Computed values

We ran r2SCAN on Mg on the Hf site neighboring C on the O site in HfO<sub>2</sub> (hafnia) [Pca2<sub>1</sub>] (charge -1, at a 3-fold site of O, C1 symmetry, atom: the defect's C, with 1 O, 3 Hf and 1 Mg as neighbours) and found that its on-site IFC along the stiffest principal axis (rest of the lattice fixed) is 28.2 eV/Å², its on-site force constant along the intermediate principal axis (all other atoms fixed) is 13.5 eV/Å² and its on-site force constant along the softest direction (all other atoms fixed) is 8.98 eV/Å².
When O on As's site next to Si on As's site in zinc-blende GaAs [F-43m] (charge 0, Cs symmetry, atom: the defect's O, with 3 Ga as neighbours) is calculated with r2SCAN, the on-site IFC along the stiffest principal axis (rest of the lattice fixed) is 8.44 eV/Å², the on-site force constant along the intermediate principal axis (all other atoms fixed) is 8.27 eV/Å² and the on-site force constant along the softest direction (all other atoms fixed) is 3.71 eV/Å².